First-principles data

With r2SCAN+rVV10, averaged at 300 K, we obtain for SrCa2Sc6O12 (space group P-3) an average hole effective mass of 3.72 m_e.

Calculations on Cu$_2$MgSiSeS$_3$ (space group No. 31) with r2SCAN, averaged at 300 K, over all directions yield an average hole effective mass of 1.34 m_e.

Calculations on barium lutetium oxide (Ba$_2$Lu$_2$O$_5$) (space group No. 55) with r2SCAN, averaged at 300 K, over all directions yield an average hole effective mass of 6.39 m_e.

With r2SCAN+rVV10, averaged at 300 K, we obtain for K$_3$Sc(PO$_4$)$_2$ (space group No. 164) an average hole effective mass of 4.54 m_e.